Simulation summary

With HSE06 on r2SCAN+rVV10 geometries, we obtain for wurtzite AlN with Y on 8.33% of the cation sites ((0001) film at +2% biaxial strain, one quasi-random Al44Y4N48 cell, lowest unconstrained path found for polarization reversal in 48 formula units) (remark: not checked against measurements) a switching barrier E<sub>b</sub> of 62.3 meV per formula unit.
Calculations on a near-interface dangling-bond defect on a C atom bonded to three Si atoms, in SiO<sub>2</sub> on the polar (0001)/(000-1) surfaces of 4H-SiC (0.8 Å into the 4H-SiC from interface 2, the C face, (000-1), of 4H-SiC against SiO2, total charge 0, reaction: C-H + NH3 → C-NH2 + H2) with RPBE (remark: one path at one site in one model; not checked against measurements) yield a relative energy of the initial configuration (zero: neutral passivated defect alone + gaseous NH<sub>3</sub>) of 1.01 eV, an energy of the transition state with respect to a lone neutral passivated site and a free NH<sub>3</sub> molecule of 5.69 eV and a ΔE of the final state (reference: passivated site alone at q = 0 and free NH<sub>3</sub>) of 2.63 eV.
Calculations on the etch step (*Si)2(*SiH)SiF + HF(g) + H2O(g) → (*Si)2SiF2 + *SiH2 + H2O(g) (HF breaking the Si-Si dimer bond, with H2O as the proton's relay; doped with P; P in place of a subsurface Si, two bonds from the site) on Si(100)-(2×1), with one H on each dimer atom (1.18 nm² cell) with RPBE//r2SCAN+rVV10 (remark: r2SCAN+rVV10 missed its lab check on barriers; a higher saddle may lie on the way; a state is metallic, and so sensitive to the k-mesh; for very heavy doping, and the dopant's effect is uncertain by about 0.1 eV; the saddle covers only part of the step) yield a barrier height ΔE‡ above the adsorbed pre-reaction complex of 1.45 eV.
Calculations on Sn-doped AlAs (F-43m, 6.25% of Al sites substituted, 1.4×10²¹ cm⁻³) (regularly spaced neutral dopants, constrained to the pristine r2SCAN cell, no SO coupling) with HSE06 on r2SCAN geometries (remark: not checked against measurements) yield an E<sub>V</sub>(doped) − E<sub>V</sub>(undoped) with the host cores aligned of -0.059 eV, a spectral weight retained by the valence band edge of 98 %, a fraction of the valence band edge state on tin of 2.1 %, a host-core-aligned shift of the conduction band minimum (CBM) with doping of -0.109 eV, a retained spectral weight at the conduction band minimum (CBM) of 99 % and a percentage contribution of tin to the conduction band minimum (CBM) of 8.1 %.
With DFT (r2SCAN), we obtain for an O atom (bonded to 1 In, 1 Ga and 2 Zn; 2.92 Å from the defect) at an O vacancy holding one H (charge +1; as H on metal; the missing O was bonded to 2 Ga and 1 Zn; nearest metals Ga at 1.8 Å, Ga at 1.9 Å, Zn at 2.2 Å, Ga at 2.9 Å and Zn at 3.4 Å) in amorphous In-Ga-Zn oxide (In:Ga:Zn = 1:3:2) (remark: such values missed their lab check; a learned potential made the glass) a C_Q (e²qQ/h) of ¹⁷O of -2.76 MHz and an EFG asymmetry parameter η of 0.66.
With DFT (PBEsol), we obtain for perovskite SrHfO3 with 2 Er for Hf and 1 O vacancy in 8 formula units (lowest arrangement found, stress-free, space group Pm, pseudocubic axes a ≤ b ≤ c) (remark: the same calculation in r2SCAN+rVV10 missed its lab check) a soft-mode frequency (E ∥ a) of 64 1/cm, a polar soft-mode frequency ω<sub>SM</sub> along b of 214 1/cm, an ω<sub>soft</sub> (E ∥ c) of 214 1/cm, a proportion of the ionic dielectric response along a arising from the soft phonon of 0.14, a proportion of the ionic dielectric response along b arising from the soft phonon of 0.14 and a Δε<sub>soft</sub>/ε<sub>ion</sub> along c of 0.14.
Calculations on CH<sub>3</sub>C(CH<sub>3</sub>)NCHCH* dissociation to CH<sub>3</sub>CCH<sub>3</sub>* + CHCHN* on NiAl(100)-Al with harmonic transition-state theory on RPBE//rev-vdW-DF2 yield a base-10 logarithm of the forward reaction rate constant in s⁻¹ at 200 °C of 3.1, a base-10 logarithm of the forward reaction rate constant in s⁻¹ at 300 °C of 4.9, a base-10 logarithm of the forward reaction rate constant in s⁻¹ at 400 °C of 6.1 and a log10 of the reverse rate constant in s⁻¹ at 300 °C, per site at unit coverages of -1.0.
Calculations on a freestanding (-111)-oriented monoclinic ZrO<sub>2</sub> (P21/c) thin film with a thickness of 6 cation layers (adsorbate-free, 1 Zn substituted for Zr and 1 O removed per 44 Å² cell, Zn one cation layer below the outermost) with r2SCAN on r2SCAN+rVV10 geometries (remark: not checked against measurements) yield a Zn incorporation energy (source: wurtzite ZnO, sink: monoclinic ZrO<sub>2</sub>) of 1.617 eV per Zn and a Δ(E<sub>vac</sub>,near − E<sub>vac</sub>,far) on doping (faces near to and far from the dopants) of -0.02 eV.
Calculations on ferroelectric t-PbTiO<sub>3</sub>(001) (space group P4mm) between O-terminated IrO<sub>2</sub>(110) electrodes in short circuit (11 cation planes thick, ending in PbO, rutile IrO2 strained to fit the film, single domain) with TASK on r2SCAN+rVV10 geometries (remark: the same calculation in r2SCAN+rVV10 missed its lab check; an electrode reconstructed; an interface reacted; includes any change in the interface's bonding) yield a ferroelectric modulation of the electron barrier height (polarisation away from minus towards the electrode) of 0.53 eV.
Calculations on hydrogen loss from adsorbed CH<sub>2</sub>CCH<sub>2</sub> (CH<sub>2</sub>CCH<sub>2</sub>* → CH<sub>2</sub>CCH* + H*) on the Mo/Si-terminated (110) slab of tetragonal MoSi<sub>2</sub> with optB88-vdW//rev-vdW-DF2 (remark: not checked against measurements) yield a reaction energy for separately adsorbed reactants and products of 0.12 eV.
Calculations on the gas-phase dissociative electron attachment e⁻ + Sc(NHMe)3 → Sc(NHMe)2⁻ + NHMe with PBE0-D3(BJ)//ωB97X-D3(BJ) (remark: not checked against measurements) yield a minimum energy thermochemically required for the reaction at 0 K of 3.28 eV.
With rev-vdW-DF2, we obtain for an ordered monolayer of the aminosilane C16H37NSi (O-H* + R-SiMe2(NMe2) → O-SiMe2R* + HNMe2, R = dodecyl) on hydroxylated monoclinic HfO<sub>2</sub>(-111) with 2.3 terminal and 2.3 bridging OH per nm² (areal density 2.29 nm⁻², 1-molecule supercell) a total number of gauche linkages in the tails of 0 per cell, a ⟨N<sub>bonds</sub>⟩ (molecule–surface) of 1 per molecule and a distance from the adsorbed molecule's Si to the surface O it is bonded to of 1.66 angstrom.